DFT results

Compound & Case & Functional & Remark & Core-level F 1s binding-energy shift (relative to F bonded to C in gaseous Hhfac, 1.34 Å from its heavy neighbour, after adding the adsorbate-free surface's work function) [eV] & Initial-state part of the F 1s shift (relative to F bonded to C in gaseous Hhfac, 1.34 Å from its heavy neighbour, after adding the adsorbate-free surface's work function) [eV] & Final-state (screening) part of the F 1s shift (relative to F bonded to C in gaseous Hhfac, 1.34 Å from its heavy neighbour, after adding the adsorbate-free surface's work function) [eV] \\
\hline
clean W(110) surface & F atom (bonded to C; one of 5 alike) of intact adsorbed hexafluoroacetylacetone (enol), adsorption density 0.88 nm⁻² & r2SCAN ΔSCF on r2SCAN+rVV10 geometries & not checked against measurements & -2.08 & -0.12 & -1.96 \\